First-principles data

compound; case; method; remark; result
Si vacancy–H complex near the Si3N4/Si(001) interface; located in Si, interface 1 at a distance of 3.8 Å; hybrid DFT (HSE06); "one site in one model; the passivant doesn't stay bonded at the defect; its rebonding leaves an atom further out short of a bond; this method missed its lab check"; a_iso (29Si, atom with the most spin, q = +2) -245.8 MHz
a Si vacancy near the interface of SiO2 on Si(111); 4.9 Å into the Si from interface 1, at a site bonded to 4 Si; hybrid DFT (HSE06); "one site in one model; this method missed its lab check"; a_iso (29Si, atom with the most spin, q = +1) -188.2 MHz
Au on Si's site near the interface of pseudomorphic Si0.75Ge0.25 on Si(001); site with 4 bonded Si neighbours, 2.0 Å into Si from interface 1; hybrid DFT (HSE06); "one site in one model; this method missed its lab check"; a_iso (29Si, atom with the most spin, q = 0) -123.6 MHz
a Ge vacancy near the interface of SiO2 on Si0.5Ge0.5(001) strained to Si; 6.2 Å into the Si0.5Ge0.5 from interface 2, at a site bonded to 2 Ge + 2 Si; hybrid DFT (HSE06); "one site in one model; this method missed its lab check"; a_iso (29Si, atom with the most spin, q = -1) -410.4 MHz